DFT results

compound & method & remark & result \\
\hline
film of anosovite-type Ta$_3$N$_5$ (001) on cubic BaF$_2$ (110) & r²SCAN+rVV10 & - & interface separation energy 1.04 J/m^2; shortest interatomic distance across the interface 2.04 Å; interface dipole (ID) 2.47 eV \\
P63/mmc Ti2GaC(0001) on Im-3m Cr(110), fit 2 & r²SCAN+rVV10 & - & interface separation energy 4.77 J/m^2; shortest interatomic distance across the interface 2.65 Å \\
film of Nowotny–Juza LiZnN (110) on monoclinic TaON (100) & r²SCAN+rVV10 & - & interface separation energy 1.81 J/m^2; shortest interatomic distance across the interface 1.86 Å; interface dipole (ID) -1.54 eV \\
P63/mmc Mg(0001) on F-43m BP(111)A, fit 3 & r²SCAN+rVV10 & this method failed a lab check: work of separation & interface separation energy 2.15 J/m^2 \\
film of orthorhombic GeSe (100) on cubic PbSe (111) & r²SCAN+rVV10 & - & interface separation energy 0.367 J/m^2; shortest interatomic distance across the interface 3.31 Å; interface dipole (ID) 0.0198 eV \\
I41/amd ZrSiO4(110) on C2/m In2Ge2O7(110) & r²SCAN+rVV10 & - & interface separation energy 1.39 J/m^2; shortest interatomic distance across the interface 2.03 Å; interface dipole (ID) 0.639 eV \\
Im-3m V(110) on Fm-3m Cs2GeF6(110), fit 3 & r²SCAN+rVV10 & this method failed a lab check: work of separation & interface separation energy 0.485 J/m^2 \\
film of hexagonal GaS (0001) on rhombohedral NaInSe$_2$ (10-11), lattice match 2 & r²SCAN+rVV10 & - & interface separation energy 0.220 J/m^2; shortest interatomic distance across the interface 3.06 Å; interface dipole (ID) 0.0823 eV \\
film of cubic NbC (100) on cubic TaN (100) & r²SCAN+rVV10 & - & interface separation energy 3.50 J/m^2; shortest interatomic distance across the interface 2.23 Å; work function difference (NbC minus TaN) 0.585 eV \\
film of hexagonal BN (0001) on tetragonal CuInS$_2$ (101) & r²SCAN+rVV10 & - & interface separation energy 0.242 J/m^2; shortest interatomic distance across the interface 3.03 Å; interface dipole (ID) -0.230 eV \\
film of orthorhombic CaNb$_2$O$_4$ (010) on anosovite-type Ta$_3$N$_5$ (001) & r²SCAN+rVV10 & - & interface separation energy 1.95 J/m^2; shortest interatomic distance across the interface 2.12 Å; interface dipole (ID) -0.964 eV \\
film of body-centered cubic Na (100) on orthorhombic Ru$_4$Si$_3$ (001) & r²SCAN+rVV10 & - & interface separation energy 1.60 J/m^2; shortest interatomic distance across the interface 2.87 Å; work function difference (Na minus Ru$_4$Si$_3$) -2.03 eV \\
I4mm Pb2ZrTiO6(110) [perovskite (100)] on Ibam SiSe2(110), fit 2 & r²SCAN+rVV10 & - & interface separation energy 0.312 J/m^2; shortest interatomic distance across the interface 2.88 Å; interface dipole (ID) 0.250 eV \\
film of AlB2-type YbSi$_2$ (10-11) on cubic SrTl (110) & r²SCAN+rVV10 & - & interface separation energy 1.35 J/m^2; shortest interatomic distance across the interface 2.95 Å; work function difference (YbSi$_2$ minus SrTl) 0.940 eV \\
film of hexagonal Mg (0001) on tetragonal Ti$_4$O$_5$ (001) & r²SCAN+rVV10 & - & interface separation energy 1.03 J/m^2; shortest interatomic distance across the interface 2.15 Å; work function difference (Mg minus Ti$_4$O$_5$) 1.83 eV \\
Pm-3m CsPbCl3(100) on Fd-3m Ge(100) & r²SCAN+rVV10 & - & interface separation energy 0.388 J/m^2; shortest interatomic distance across the interface 2.56 Å; interface dipole (ID) -2.17 eV \\
film of trigonal CaMg$_2$N$_2$ (0001) on cubic InAs (110) & r²SCAN+rVV10 & - & interface separation energy 0.662 J/m^2; shortest interatomic distance across the interface 2.22 Å; interface dipole (ID) -1.48 eV \\
film of tetragonal TmOI (001) on orthorhombic SrH$_2$ (001) & r²SCAN+rVV10 & - & interface separation energy 0.222 J/m^2; shortest interatomic distance across the interface 3.10 Å; interface dipole (ID) -0.448 eV \\
film of hexagonal MoS$_2$ (0001) on rhombohedral MgTiO$_3$ (0001) & r²SCAN+rVV10 & - & interface separation energy 0.430 J/m^2; shortest interatomic distance across the interface 2.67 Å; interface dipole (ID) 0.390 eV \\
film of hexagonal YB$_2$ (10-11) on hexagonal Na$_3$As (0001) & r²SCAN+rVV10 & this method failed a lab check: work of separation & interface separation energy 0.849 J/m^2 \\
film of hexagonal Re (10-10) on monoclinic SrAl$_4$O$_7$ (100) & r²SCAN+rVV10 & this method failed a lab check: work of separation & interface separation energy 1.50 J/m^2 \\
film of CsCl-type HoMg (110) on rutile-type RuO$_2$ (110) & r²SCAN+rVV10 & - & interface separation energy 5.39 J/m^2; shortest interatomic distance across the interface 1.94 Å; work function difference (HoMg minus RuO$_2$) -1.66 eV \\
film of cubic SrF$_2$ (110) on cubic BaSnO$_3$ (110), lattice match 2 & r²SCAN+rVV10 & - & interface separation energy 1.13 J/m^2; shortest interatomic distance across the interface 2.11 Å; interface dipole (ID) -1.35 eV \\
film of hexagonal Sr (0001) on cubic TiC (100) & r²SCAN+rVV10 & - & interface separation energy 1.52 J/m^2; shortest interatomic distance across the interface 2.67 Å; work function difference (Sr minus TiC) -1.79 eV \\
Pm-3m NbO(100) on Fm-3m YSb(100) & r²SCAN+rVV10 & - & interface separation energy 2.58 J/m^2; shortest interatomic distance across the interface 2.47 Å; work function difference (NbO minus YSb) -0.762 eV \\
film of body-centered cubic Mo (111) on fcc Co (111) & r²SCAN+rVV10 & - & interface separation energy 4.04 J/m^2; shortest interatomic distance across the interface 2.45 Å; work function difference (Mo minus Co) -1.19 eV \\
film of cubic ZnS (110) on cubic CdTe (110) & r²SCAN+rVV10 & - & interface separation energy 0.248 J/m^2; shortest interatomic distance across the interface 2.66 Å; interface dipole (ID) 0.335 eV \\
film of tetragonal Ba$_2$ZnN$_2$ (110) on hexagonal MoSe$_2$ (0001) & r²SCAN+rVV10 & - & interface separation energy 0.549 J/m^2; shortest interatomic distance across the interface 3.43 Å; interface dipole (ID) -1.47 eV \\
film of hexagonal Zr (0001) on hexagonal SrAg$_5$ (0001) & r²SCAN+rVV10 & - & interface separation energy 2.85 J/m^2; shortest interatomic distance across the interface 2.91 Å; work function difference (Zr minus SrAg$_5$) 0.185 eV \\
film of trigonal TiS$_2$ (0001) on tetragonal MgF$_2$ (110) & r²SCAN+rVV10 & - & interface separation energy 0.254 J/m^2; shortest interatomic distance across the interface 2.98 Å; interface dipole (ID) -0.0546 eV \\
film of hexagonal VB$_2$ (10-11) on hexagonal TlInS$_2$ (0001) & r²SCAN+rVV10 & this method failed a lab check: work of separation & interface separation energy 0.574 J/m^2 \\
film of monoclinic Pb$_2$O$_3$ (100) on rhombohedral BaTiO$_3$ (11-20) & r²SCAN+rVV10 & - & interface separation energy 0.877 J/m^2; shortest interatomic distance across the interface 2.56 Å; interface dipole (ID) 0.377 eV \\